Computed values

| formula | space group | system | method | remark | result |
|---|---|---|---|---|---|
| W in place of one Co atom 0.1 Å below the Co/Si-terminated CoSi(100) surface | - | - | rev-vdW-DF2 | this method missed its lab check on pure metals | segregation energy (from the like site 4.3 Å deep, negative if this site is favored) -0.29 eV |
| β-ZrF₄(100) slab | - | reaction Zr(acac)2* + F* + Hacac(g) → Zr(acac)3* + HF(g) at a top Zr atom (originally bonded to 6 F), in-plane supercell area: 1.54 nm2 | RPBE//r²SCAN+rVV10 | not checked against measurements; a state may be metastable; crowded by its periodic images | reaction energy of the ligand's uptake 1.80 eV |
| TiAl3 | I4/mmm | Na migration by the vacancy mechanism, on Al's site, paired with a vacancy of Al, rich limits set by the pure elements or spontaneous vacancies, ignoring other compounds | optB86b-vdW on r²SCAN geometries | the same calculation in r2SCAN missed its lab check; an upper bound; diffusion in real samples may be far faster | activation energy of diffusion with equilibrium vacancies (Ti-rich) 2.75 eV; activation energy of diffusion with equilibrium vacancies (Al-rich) 3.29 eV |
| individual W atom on a free-standing graphene membrane with one C vacancy, its 3 undercoordinated neighbours replaced by N | - | at the saddle point for penetration through the sheet | r²SCAN+rVV10 | - | deformation energy of the sheet 3.79 eV |